When the (110) surface of tetragonal Ge1 Si2 (space group I4_1/amd) (H-passivated thin film, t = 6.9 Å) is calculated with HSE, the slab thickness between the outermost non-H nuclei is 5.492 Å and the closest contact distance among atoms other than hydrogen is 2.338 Å. We ran r²SCAN on the (100) surface of tetragonal Ge2 Sn1 (space group I-4m2) (H-passivated thin film, t = 6.3 Å) and found that its slab thickness between the outermost non-H nuclei is 4.243 Å and its closest contact distance among atoms other than hydrogen is 2.438 Å. We ran HSE on the (001) surface of tetragonal Ge3 Si2 (space group I4_1/amd) (H-passivated thin film, t = 13.9 Å) and found that its slab thickness between the outermost non-H nuclei is 12.52 Å and its closest contact distance among atoms other than hydrogen is 2.372 Å. We ran r²SCAN on the (010) surface of monoclinic Ge2 Si1 Sn3 (space group Cm) (H-passivated thin film, t = 4.3 Å) and found that its slab thickness between the outermost non-H nuclei is 2.651 Å and its closest contact distance among atoms other than hydrogen is 2.386 Å. We ran HSE on the (100) surface of SnSi3 (space group Pmmn) (12.1 Å film, hydrogen-capped) and found that its slab thickness between the outermost non-H nuclei is 10.22 Å and its closest contact distance among atoms other than hydrogen is 2.340 Å. When the (100) surface of Sn2Si5 (space group C2/m) (16.4 Å film, hydrogen-capped) is calculated with HSE, the slab thickness between the outermost non-H nuclei is 16.15 Å and the closest contact distance among atoms other than hydrogen is 2.329 Å. When the (010) surface of orthorhombic Ge1 Si1 Sn1 (space group Imma) (H-passivated thin film, t = 4.2 Å) is calculated with r²SCAN, the slab thickness between the outermost non-H nuclei is 2.236 Å and the closest contact distance among atoms other than hydrogen is 2.433 Å. When the (110) surface of monoclinic Ge2 Si3 (space group C2/c) (H-passivated thin film, t = 4.7 Å) is calculated with HSE, the slab thickness between the outermost non-H nuclei is 4.038 Å and the closest contact distance among atoms other than hydrogen is 2.334 Å. We ran HSE on the (010) surface of Ge5Si (space group P21/m) (6.0 Å film, hydrogen-capped) and found that its slab thickness between the outermost non-H nuclei is 3.958 Å and its closest contact distance among atoms other than hydrogen is 2.388 Å. We ran HSE on the (100) surface of monoclinic Si1 Sn1 (space group C2) (H-passivated thin film, t = 8.5 Å) and found that its slab thickness between the outermost non-H nuclei is 8.311 Å and its closest contact distance among atoms other than hydrogen is 2.341 Å. We ran HSE on the (100) surface of tetragonal Ge1 Si4 Sn1 (space group I-4m2) (H-passivated thin film, t = 4.0 Å) and found that its slab thickness between the outermost non-H nuclei is 2.125 Å and its closest contact distance among atoms other than hydrogen is 2.333 Å. We ran HSE on the (010) surface of Si (space group P21/m) (9.6 Å film, hydrogen-capped) and found that its slab thickness between the outermost non-H nuclei is 7.822 Å and its closest contact distance among atoms other than hydrogen is 2.283 Å. When the (001) surface of Sn3Ge4 (space group C2/m) (12.8 Å film, hydrogen-capped) is calculated with r²SCAN, the slab thickness between the outermost non-H nuclei is 11.30 Å and the closest contact distance among atoms other than hydrogen is 2.464 Å. We ran HSE on the (110) surface of tetragonal Ge1 Si1 Sn2 (space group I-42d) (H-passivated thin film, t = 8.6 Å) and found that its slab thickness between the outermost non-H nuclei is 6.419 Å and its closest contact distance among atoms other than hydrogen is 2.583 Å. When the (10-10) surface of hexagonal Ge1 Sn1 (space group P6_3mc) (H-passivated thin film, t = 11.2 Å) is calculated with r²SCAN, the slab thickness between the outermost non-H nuclei is 9.875 Å and the closest contact distance among atoms other than hydrogen is 2.633 Å. When the (110) surface of Ge3Si (space group I-42d) (7.9 Å film, hydrogen-capped) is calculated with HSE, the slab thickness between the outermost non-H nuclei is 5.946 Å and the closest contact distance among atoms other than hydrogen is 2.386 Å.